Simulation summary

When monoclinic Th3OsTe2 (C2/m, #12) is calculated with r2SCAN+rVV10, the cell volume per atom is 31 Å^3/atom.
When the orthorhombic SrCu4Si (010) surface (Cmmm, #65) is calculated with r2SCAN meta-GGA, the r²SCAN ΔE_ads(H) is -0.23 eV, the r2SCAN E_ad(NH2) is -0.73 eV and the r2SCAN adsorption energy of H relative to that of NH2 is 0.50 eV.
When the tetragonal ZnIn2PbP4 (110) surface (I-42m, #121) is calculated with r2SCAN meta-GGA, the surface energy per unit area is 0.7 J/m2.
We ran r2SCAN+rVV10 on a neutral V_Te center in tetragonal Nd5Bi4Te (I4/m, #87) (Te-rich regime) and found that its defect formation energy is 4.6 eV.
When rhombohedral SbAsTeSe2 (R3m, #160) is calculated with r2SCAN+D4, the magnetization M is 0.0 μB/atom.
We ran r2SCAN meta-GGA on GdTiSbO6 (Pna21) and found that its mass per unit volume is 6.53 g/cm³, its energy above the lowest-energy combination of other phases is -20 meV/atom and its cohesive energy is 5.99 eV atom⁻¹.
We ran HSE06 hybrid DFT on monoclinic Cd2Si2SbP3 (C2, #5) and found that its calculated E_g (direct) is 1.46 eV.
When tetragonal Ti2WO6 (P4_2/mnm, #136) is calculated with r2SCAN meta-GGA, the magnetization M is 0.0 μB/atom.
We ran DFT (PBEsol) on tetragonal Sr8Bi5As (I-4, #82) and found that its shear modulus μ is 15 GPa and its modulus of elasticity in tension is 39 GPa.
We ran r2SCAN meta-GGA on orthorhombic V3CS (Cmcm, #63) (nonmagnetic calculation) and found that its mass per unit volume is 5.83 g/cm³, its cohesive energy is 5.61 eV atom⁻¹ and its Fermi-level density of states is 0.796 per eV per atom.
When the hexagonal ScAgGe (11-21) surface (P-62m, #189) is calculated with r2SCAN meta-GGA, the surface energy per unit area is 1.2 J/m2.
We ran r2SCAN meta-GGA on tetragonal YTi2Pd9 (P4/mmm, #123) and found that its cell volume per atom is 16 Å^3/atom.